First-principles data

## InSbSeTe2 [C2/m], +3% uniaxial strain along [010]
MACE-MPA-0+D3(BJ) (machine-learned potential) results
lowest optical-branch frequency at the BZ center (negative for an imaginary mode): 35.65 cm-1

## CsKSe [P42/mmc]
PBEsol results
lowest optical-branch frequency at the BZ center (negative for an imaginary mode): 48.23 cm-1
mean high-frequency relative permittivity: 3.569
n_avg (long-wavelength limit, mean over directions): 1.889